Computed values

- H-decorated O vacancy near the interface of amorphous HfO2 on amorphous InGa3Zn2O8, distance from interface 1 into the amorphous InGa3Zn2O8: 0.7 Å: HSE06 (remark: one site in one model; a nearby site is lower; a lower state of another sort isn't counted; a lower structure may be missing; the passivant doesn't stay bonded at the defect; its depth differs with its charge; not checked against measurements) binding energy (positive if bound) relative to interstitial H 4.9 Å into the amorphous InGa3Zn2O8, Fermi level at the VBM of amorphous InGa3Zn2O8 0.11 eV, H dissociation energy to interstitial H 4.9 Å into a-InGa3Zn2O8, EF at mid-gap of a-InGa3Zn2O8 0.11 eV, Eb(H) referenced to H interstitial 4.9 Å inside a-InGa3Zn2O8, bound > 0, EF = EC of a-InGa3Zn2O8 0.11 eV